low-density amorphous InGaZnO$_{4}$ (5.24 g/cm³), Zn atom (bonded to 4 O and 1 H; to 5 O without the defect; 2.17 Å from the defect) at an O vacancy holding one H (charge +1; as H on metal; the missing O was bonded to 2 In and 2 Zn; nearest metals In at 2.2 Å, Zn at 2.3 Å, Zn at 3.2 Å, In at 3.3 Å and Ga at 3.5 Å) by LAK on r2SCAN geometries (remark: such values missed their lab check; a learned potential made the glass; includes a lasting rearrangement of the glass) -> quadrupole coupling C_Q of ⁶⁷Zn -38.6 MHz